Simulation summary

Formula & Case & Method & Remark & ¹⁷⁷Hf Fermi contact hyperfine interaction [MHz] & Dipolar ¹⁷⁷Hf hyperfine coupling constant T (A∥ = a_iso + 2T) [MHz] \\
\hline
m-hafnium dioxide & substitutional Sr impurity at the Hf site neighboring a substitutional Ti impurity at the Hf site, charge -1, spin 1/2, about C1 symmetry, nucleus: Hf with 7 O at 2.02 to 2.30 Å, 2.13 Å from the atom with the most spin & PBEsol on HSE06 geometries & this charge is never the stable one; the isotropic part lacks core polarization & -10.8 & 0.67 \\